Computed values

Formula, Case, Theory, Remark, "ΦB,p at the metal/oxide interface [eV]"
amorphous SiO2 layer between (0001)-oriented ruthenium electrodes with an added O coverage of 1.1 nm⁻², interface index 2, hybrid DFT (HSE06), one small model of the interface; run without spin; this method failed its lab check on electron barriers, 4.14